Calculated properties

A complex of O on a lattice site and Al on a lattice site (OC–AlC) in C [#227] (defect charge 0, Cs point symmetry) was studied in RPBE at r2SCAN's lattice, where its average O–C bond length over 2 bonds to the defect O equals 1.464 angstrom.